DFT (PBEsol) run on Sc4PdGa3 (P4/mmm), (110) surface, 9.4 Å film finished: surface energy per unit area = 1.38 J m⁻²
PBEsol+DMFT run on L12 Mn3Pt (Pm-3m), Sn substituting for Pt, 12.5% Sn finished: long-time d-shell moment in the paramagnet (maximum over sites) = 3.743 μ_B, largest instantaneous d-shell moment m_inst = 3.863 μ_B
DFT (PBEsol) run on GdVO4 (#141), (100) facet, 3.6 Å film finished: electron affinity = 3.92 eV
DFT (PBEsol) run on Rb2NaInI4 (#10), sulfur substitutional on iodine (next to 2 In, 1 Na and 3 Rb), 1 in 16 finished: total magnetization of the cell = 1 μ_B, maximum local spin moment = 0.193 μ_B
BEEF-vdW run on LaScCu4 (#191) finished: volume per atom = 18.7 Å3/atom
DFT (PBEsol) run on Ti2Pd2GaSb (#122) finished: lowest ω_opt(Γ) (< 0 if imaginary) = 102.8 1/cm
r2SCAN+SOC run on Mn2Fe4Ga2C (#123), lead substitutional on gallium, 25% Pb finished: DOS near E_F (about ±0.4 eV) = 0.561 states/eV per atom, total magnetization of the cell = 33.74 μ_B, maximum local spin moment = 3.336 μ_B, maximum magnitude of the site-projected orbital moment = 0.063 μ_B
DFT (PBEsol) run on Sr3HfGe2O9 (#164), phosphorus substitutional on oxygen (next to 1 Ge and 1 Hf), 1 in 27 finished: total magnetization of the cell = 1 μ_B, maximum local spin moment = 0.332 μ_B
HSE06 hybrid DFT run on Ca5As4P4 (#12), neutral vacant calcium site (site 2 of 3), 26-atom cell finished: calculated maximum gap around the Fermi energy = 0.889 eV, total magnetization of the cell = 2 μ_B, maximum local spin moment = 0.224 μ_B
r2SCAN meta-GGA run on Zr2CoGa3 (#194) finished: calculated E_gap = 0.00 eV
rVV10 run on Sb2SeTe2 (#2) finished: E_f = -0.16 eV/atom
HSE06 hybrid DFT run on Sr2GeO4 (Fddd), (010) surface, 10.4 Å film finished: calculated E_gap = 4.19 eV
SevenNet-0 (machine-learned potential) run on LaTiAlGe2 (I-4m2), W substituting for Ti, 1 in 5 finished: energy of substitution = 1.40 eV
DFT (PBEsol) run on Sc2W2C3 (C2/m), (001) surface, 10.3 Å film finished: E_vac − E_F = 4.37 eV
HSE06 hybrid DFT run on Ag2ZnSiS4 (Pmn21), (110) surface, 10.0 Å film finished: surface energy per unit area = 0.19 J m⁻²
rMS-RPBEl run on Ba3HfTiMnO9 (P3m1) finished: volume per atom = 13.2 Å3/atom
r2SCAN meta-GGA run on CaPd2GaGe (#129) finished: DOS near E_F (about ±0.4 eV) = 0.501 states/eV per atom
r2SCAN+D3(BJ)-ATM run on NaAlP2S6 (#43), neutral vacant sulfur site (site 1 of 3), 40-atom cell, from the pure elements finished: formation enthalpy = 1.35 eV
HSE06 hybrid DFT run on Mn2Hg5, (100)-oriented film, about 10 Å thick, with Au for the outermost Hg finished: DOS near E_F (about ±0.2 eV) = 0.377 states/eV per atom, degree of spin polarisation around E_F = -24.71 %, maximum local spin moment = 4.453 μ_B
HSE03 run on IrNi5 (#189), (10-10) facet, 11.3 Å film finished: total magnetic moment per atom = 0.94 Bohr magnetons per atom
AM05 run on WRu2Al (#225), neutral vacant ruthenium site, 32-atom cell finished: DOS near E_F (about ±0.4 eV) = 0.885 states/eV per atom
MACE-MPA-0 (machine-learned potential) run on In2GaAsSb2 (I-4m2) finished: volume per atom = 31.9 Å3/atom
HSE06 hybrid DFT run on BaTlSb (#186), (10-10) facet, 12.6 Å film finished: surface energy per unit area = 0.64 J m⁻²
DFT (PBEsol) run on Mg3HfNi4 (#123), (110) facet, 8.7 Å film finished: DOS near E_F (about ±0.2 eV) = 0.577 states/eV per atom